Within r2SCAN+rVV10, tetragonal Al8Sb3As5 (space group P-42m) is found to have a shear modulus μ of 39 GPa and an elastic modulus of 98 GPa.
orthorhombic YGaC (space group Cmcm) was studied in r2SCAN, where its shear modulus μ equals 42 GPa and its elastic modulus equals 113 GPa.
Within r2SCAN, orthorhombic MgZnAlO2(BO3) (space group Pmc2_1) is found to have a shear modulus μ of 90 GPa and an elastic modulus of 234 GPa.
rhombohedral Y17Zr20N40 (space group R3m) was studied in r2SCAN, where its shear modulus μ equals 119 GPa and its elastic modulus equals 295 GPa.
RaPd5 (space group Pnma) was studied in r2SCAN, where its shear modulus μ equals 28 GPa and its elastic modulus equals 76 GPa.
Ta2Os (space group I4/mmm) was studied in r2SCAN, where its shear modulus μ equals 106 GPa and its elastic modulus equals 282 GPa.
triclinic Li2Al2VO5 (space group P-1) was studied in r2SCAN+U, where its shear modulus μ equals 116 GPa and its elastic modulus equals 282 GPa.
cubic LiCdAl3As4 (space group P-43m) was studied in r2SCAN, where its shear modulus μ equals 38 GPa and its elastic modulus equals 95 GPa.
orthorhombic Y2ZnTe4 (space group Pnma) was studied in r2SCAN+rVV10, where its shear modulus μ equals 19 GPa and its elastic modulus equals 50 GPa.
Within r2SCAN+U, monoclinic Ca2FeNbO6 (space group P2_1/c) is found to have a shear modulus μ of 93 GPa and an elastic modulus of 237 GPa.
Within r2SCAN+rVV10, Cs5As3O10 (space group C2) is found to have a shear modulus μ of 11 GPa and an elastic modulus of 30 GPa.
cubic Th2Pd6B (space group Fm-3m) was studied in r2SCAN, where its shear modulus μ equals 9 GPa and its elastic modulus equals 27 GPa.
Within LDA, orthorhombic V4RuPt7 (space group Cmm2) is found to have a shear modulus μ of 126 GPa and an elastic modulus of 331 GPa.
orthorhombic CsMgH3 was studied in r2SCAN+rVV10, where its shear modulus μ equals 18 GPa and its elastic modulus equals 42 GPa.
orthorhombic Y3Ni13Ru2 (space group Cmmm) was studied in r2SCAN, where its shear modulus μ equals 72 GPa and its elastic modulus equals 187 GPa.
Within r2SCAN+rVV10, BiSbSe3 (space group R3m) is found to have a shear modulus μ of 21 GPa and an elastic modulus of 52 GPa.
Within r2SCAN, Zr13Pd11Cu2Pb13 (space group R3) is found to have a shear modulus μ of 51 GPa and an elastic modulus of 134 GPa.
hexagonal WMoSe4 (space group P-6m2) was studied in r2SCAN+rVV10, where its shear modulus μ equals 36 GPa and its elastic modulus equals 88 GPa.
Within r2SCAN, orthorhombic Ni2Ir3Zn3 (space group Amm2) is found to have a shear modulus μ of 57 GPa and an elastic modulus of 158 GPa.
CuV2F12 (space group P-1) was studied in r2SCAN+U+rVV10, where its shear modulus μ equals 16 GPa and its elastic modulus equals 39 GPa.
Rb2MnTeO6 (space group P-3m1) was studied in r2SCAN+U, where its shear modulus μ equals 16 GPa and its elastic modulus equals 42 GPa.
Within r2SCAN, orthorhombic SrCa2Al6C6 (space group Pnma) is found to have a shear modulus μ of 99 GPa and an elastic modulus of 238 GPa.
Within r2SCAN+U, Ni2MoO6 (space group Pbcn) is found to have a shear modulus μ of 84 GPa and an elastic modulus of 211 GPa.
monoclinic Mg8Mo16O31N (space group Cm) was studied in r2SCAN+U, where its shear modulus μ equals 47 GPa and its elastic modulus equals 128 GPa.
Within r2SCAN, rhombohedral Ta3C2 (space group R-3m) is found to have a shear modulus μ of 178 GPa and an elastic modulus of 444 GPa.
monoclinic MoB2O6 (space group P2_1) was studied in r2SCAN+U+rVV10, where its shear modulus μ equals 22 GPa and its elastic modulus equals 54 GPa.
Within r2SCAN+rVV10, orthorhombic hafnium pentatelluride (HfTe5) (space group Cmcm) is found to have a shear modulus μ of 13 GPa and an elastic modulus of 33 GPa.
Within r2SCAN+rVV10, orthorhombic CsGaAs4 (space group Pnma) is found to have a shear modulus μ of 24 GPa and an elastic modulus of 58 GPa.
Within r2SCAN, triclinic Ni3Pd2Au (space group P-1) is found to have a shear modulus μ of 49 GPa and an elastic modulus of 134 GPa.
tetragonal Rh3Al2Sn (space group P4/mmm) was studied in r2SCAN, where its shear modulus μ equals 58 GPa and its elastic modulus equals 158 GPa.
Within r2SCAN, Ni16Ge15Bi (space group Pm) is found to have a shear modulus μ of 55 GPa and an elastic modulus of 147 GPa.
tetragonal strontium tungstate (SrWO4) (space group P4/nbm) was studied in r2SCAN, where its shear modulus μ equals 37 GPa and its elastic modulus equals 94 GPa.